{"formula": "cubic Sr3Co4Ge4", "sg": "I-43m, cubic", "xc": "r2SCAN", "net magnetic moment [μB per atom]": 0.00}
{"formula": "monoclinic Mg3TaON3", "sg": "Cm, monoclinic", "xc": "r²SCAN+rVV10", "formation energy [eV per atom]": -1.74}
{"formula": "cubic Pt3Ga7", "sg": "Im-3m, cubic", "xc": "r2SCAN", "formation energy [eV per atom]": -0.56}
{"formula": "monoclinic AlCl3", "sg": "C2/m, monoclinic", "xc": "derived from perturbation theory for the dielectric response (r²SCAN)", "birefringence within the layers": 0.001}
{"formula": "triclinic CaSn2F6", "sg": "P1, triclinic", "xc": "r²SCAN+rVV10", "net magnetic moment [μB per atom]": 0.00}
{"formula": "Rb2Pt", "sg": "Fm-3m", "xc": "HSE06", "calculated band gap [eV]": 2.36}
{"formula": "tetragonal YC2", "sg": "I4/mmm", "xc": "linear response in r²SCAN", "electron-phonon coupling λ": 0.57}
{"formula": "NaNbN2", "sg": "I-42d", "xc": "r²SCAN+rVV10", "density [g/cm³]": 3.88, "energy above competing phases [meV/atom]": 47, "cohesive energy [eV/atom]": 5.36}